First-principles data

rev-vdW-DF2//r2SCAN+rVV10 predicts that the etch step *RuO + *O → RuO2(g) (the Ru is an adatom, and takes O from the terrace) on Ru(0001) with 8.9 O/nm² on the terrace (1.01 nm² supercell) (remark: not checked against measurements; a structure isn't fully relaxed; its electronic state is in doubt; the open-shell product is less sure) has a reaction energy with the separated products as the final state of 3.65 eV, an energy of the desorbed gaseous product relative to its adsorbed state of 3.95 eV and an E_des of the product from its lowest-energy adsorbed state found of 4.16 eV. r2SCAN+rVV10//rev-vdW-DF2 predicts that the reaction step from IrF6* and Si(CH3)3* to IrF5* and SiF(CH3)3* on the Ir(111) facet (remark: this method puts whole depositions too far uphill) has a ΔE of reaction with adsorbates at infinite separation of -1.34 eV. optB88-vdW//rev-vdW-DF2 gives *(CH3)3CNH2 → *(CH3)3CNH + *H over Mo(110) (remark: not checked against measurements) a ΔE of reaction with adsorbates at infinite separation of -0.83 eV. optB88-vdW//r2SCAN+rVV10 predicts that the reaction HfCl4 → HfCl3* + Cl* at a full inhibitor layer of butyl(dimethylamino)dimethylsilane (bound by SiMe2(nBu)(NMe2) → SiC8H20N* + ½ H2; 2.0 per nm²) on clean W(110) (surface cell area 1.48 nm²) (remark: not checked against measurements; the inhibitors move aside, over an unknown barrier) has a reaction energy to the adsorbed products, relative to the separated reactants of -1.40 eV. r2SCAN+rVV10//rev-vdW-DF2 gives the reaction (MeCp)* → cyclo[C(CH2)CHCHCHCH]* + H* on Rh(111) (remark: not checked against measurements; the slab's lower magnetic state isn't used) a ΔE of reaction with adsorbates at infinite separation of -0.51 eV. ωB97M-V//r2SCAN+rVV10 with a CCSD(T) cluster correction predicts that the reaction OH* + AcOH → OAc* + H2O (AcOH = acetic acid) on OH-terminated amorphous SiO2 (4.1 OH nm⁻²) (surface cell area 1.45 nm²) (remark: not checked against measurements; one patch of a glass that a learned potential made; the slab has a lower form) has a reaction energy to the adsorbed products, relative to the separated reactants of -0.50 eV, a reaction energy from the separated reactants to the separated products of -0.03 eV and an energy cost of desorbing the volatile by-product of 0.47 eV. optB88-vdW//rev-vdW-DF2 predicts that the dissociation of adsorbed SiFN(CH3)2 into adsorbed N(CH3)2 and SiF on Si-terminated C49 TiSi2(021) (lattice parameters a < c < b) (remark: not checked against measurements) has a ΔE of reaction with adsorbates at infinite separation of -0.34 eV.